Computed values

amorphous InGaZnO4 of low density (5.53 g/cm³), O vacancy holding one H (charge 0; as H on metal; the missing O was bonded to 2 In and 1 Ga; nearest metals In at 1.7 Å, In at 2.1 Å, Ga at 2.9 Å, Zn at 3.0 Å and Ga at 3.1 Å); LAK on r2SCAN geometries (remark: not checked against measurements; a learned potential made the glass; it may ionize in a larger cell; this form is never the stable one in HSE06); standard deviation of the whole ESR pattern from In, Ga and H hyperfine splittings: 465.7 mT; standard deviation of the whole ESR pattern from In, Ga and H hyperfine splittings (without the nucleus that adds most): 10.5 mT; participation ratio of the spin (as a share of a cell of about 170 atoms): 0.035